DFT results

| crystal | space group | system | method | remark | result |
|---|---|---|---|---|---|
| epsilon-Ti2N | P42/mnm | (100) surface, ending in Ti over N | r2SCAN meta-GGA | - | surface energy 3.03 J/m² |
| C₂OTi₆ | P4₂/mnm, no. 136 | Rh in dilute solid solution | r2SCAN meta-GGA | it replaces Ti; with a chemical potential of -0.11 eV for the replaced atom | heat of solution from its element 1.13 eV |